Calculated properties

At the r²SCAN+rVV10 level, the reaction H2O → OH* + H* (dissociative adsorption) on clean Pt(111) (1.07 nm² cell) (remark: its electronic state is in doubt) shows a R(H-O) in the transition-state geometry, bond broken of 1.62 Å and a lower bound on the magnitude of the imaginary frequency at the transition state of 520 cm⁻¹.
At the r²SCAN+rVV10 level, the reaction OH* + N2H4 → NHNH2* + H2O (surface group's replacement) on hydroxylated anatase TiO₂(001) (4.7 terminal OH nm⁻²) (1.28 nm² cell) shows a transition-state interatomic distance of the H–O bond made in the reaction of 1.15 Å, a transition-state interatomic distance of the Ti–N bond made in the reaction of 2.03 Å, a R(N-H) in the transition-state geometry, bond broken of 1.35 Å, a R(Ti-O) in the transition-state geometry, bond broken of 2.37 Å and a lower bound on the magnitude of the imaginary frequency at the transition state of 700 cm⁻¹.